KPr(SO4)2 (P-1) was studied in r²SCAN, where its potassium electric field gradient (Vzz) equals 2.00 ×10²¹ V/m², its electric field gradient asymmetry η at the potassium nucleus equals 0.50, its unsigned quadrupole coupling constant (QCC) of K equals 2.92 MHz and its max. NQR freq. (K) equals 1.52 MHz.
BiCuBaAs (P4/nmm, no. 129) was studied in r2SCAN+rVV10, where its barium electric field gradient (Vzz) equals -0.87 ×10²¹ V/m², its electric field gradient asymmetry η at the barium nucleus equals 0.00, its unsigned quadrupole coupling constant (QCC) of Ba equals 4.97 MHz, its max. NQR freq. (Ba) equals 2.49 MHz, its copper electric field gradient (Vzz) equals -0.21 ×10²¹ V/m² and its electric field gradient asymmetry η at the copper nucleus equals 0.00.
LiLaIn2Cl6 (C2/m) was studied in r2SCAN+rVV10, where its lithium electric field gradient (Vzz) equals -0.03 ×10²¹ V/m², its electric field gradient asymmetry η at the lithium nucleus equals 0.57, its unsigned quadrupole coupling constant (QCC) of Li equals 0.029 MHz, its max. NQR freq. (Li) equals 0.016 MHz, its lanthanum electric field gradient (Vzz) equals 6.61 ×10²¹ V/m² and its electric field gradient asymmetry η at the lanthanum nucleus equals 0.84.
RhCrP (Pnma, no. 62) was studied in r²SCAN, where its phosphorus electric field gradient (Vzz) equals 2.18 ×10²¹ V/m² and its electric field gradient asymmetry η at the phosphorus nucleus equals 0.53.
PaAgLi₂Cl₈ (P-1, no. 2) was studied in r2SCAN+rVV10, where its lithium electric field gradient (Vzz) equals 0.095 ×10²¹ V/m², its electric field gradient asymmetry η at the lithium nucleus equals 0.64, its unsigned quadrupole coupling constant (QCC) of Li equals 0.091 MHz, its max. NQR freq. (Li) equals 0.049 MHz, its silver electric field gradient (Vzz) equals -15.0 ×10²¹ V/m² and its electric field gradient asymmetry η at the silver nucleus equals 0.35.
InZn₄Ag (F-43m, no. 216) was studied in r²SCAN, where its silver electric field gradient (Vzz) equals 0.00 ×10²¹ V/m², its zinc electric field gradient (Vzz) equals -3.54 ×10²¹ V/m², its electric field gradient asymmetry η at the zinc nucleus equals 0.00, its unsigned quadrupole coupling constant (QCC) of Zn equals 10.4 MHz, its max. NQR freq. (Zn) equals 3.13 MHz and its indium electric field gradient (Vzz) equals 0.00 ×10²¹ V/m².
RbNi₄P₃O₁₂ (Pnnm, no. 58) was studied in r2SCAN+U, where its rubidium electric field gradient (Vzz) equals 7.29 ×10²¹ V/m², its electric field gradient asymmetry η at the rubidium nucleus equals 0.52, its unsigned quadrupole coupling constant (QCC) of Rb equals 23.5 MHz and its max. NQR freq. (Rb) equals 12.3 MHz.
ZnAu₃Mn₂ (Cmmm, no. 65) was studied in r²SCAN, where its zinc electric field gradient (Vzz) equals -0.54 ×10²¹ V/m², its electric field gradient asymmetry η at the zinc nucleus equals 0.20, its unsigned quadrupole coupling constant (QCC) of Zn equals 1.58 MHz and its max. NQR freq. (Zn) equals 0.470 MHz.
Within r²SCAN, Mg₂Ag₂TeO₆ (C2/m, no. 12) is found to have a tellurium electric field gradient (Vzz) of -14.6 ×10²¹ V/m² and an electric field gradient asymmetry η at the tellurium nucleus of 0.25.
BiPCl (C2/m, no. 12) was studied in r2SCAN+rVV10, where its chlorine electric field gradient (Vzz) equals 4.89 ×10²¹ V/m², its electric field gradient asymmetry η at the chlorine nucleus equals 0.36, its unsigned quadrupole coupling constant (QCC) of Cl equals 9.65 MHz and its max. NQR freq. (Cl) equals 4.93 MHz.
PdRh₃Zr₄ (Pm, no. 6) was studied in r²SCAN, where its palladium electric field gradient (Vzz) equals -5.42 ×10²¹ V/m², its electric field gradient asymmetry η at the palladium nucleus equals 0.50, its unsigned quadrupole coupling constant (QCC) of Pd equals 86.5 MHz and its max. NQR freq. (Pd) equals 24.8 MHz.
Within r²SCAN, SnCu₂Sr₂ (Immm, no. 71) is found to have a strontium electric field gradient (Vzz) of 2.94 ×10²¹ V/m², an electric field gradient asymmetry η at the strontium nucleus of 0.48, an unsigned quadrupole coupling constant (QCC) of Sr of 21.7 MHz, a max. NQR freq. (Sr) of 3.55 MHz, a copper electric field gradient (Vzz) of 8.02 ×10²¹ V/m² and an electric field gradient asymmetry η at the copper nucleus of 0.04.